DFT results

intermediate minimum on the potential energy surface for the gas-phase ligand exchange SnCl2 + AlH(CH3)2 → SnHCl + Al(CH3)2Cl, singlet, with both the old and the new bonds / ωB97X-D3(BJ) / Al–Cl distance (bond formed in the reaction) 2.29 Å / MBO(Al–Cl) for the bond formed during the reaction 0.64
reactant adduct in the vapor-phase ligand-exchange step Ta(CH3)Cl4 + Al(CH3)3 → Ta(CH3)2Cl3 + Al(CH3)2Cl, singlet / ωB97X-D3(BJ) / Al–Cl distance (bond formed in the reaction) 2.62 Å / MBO(Al–Cl) for the bond formed during the reaction 0.24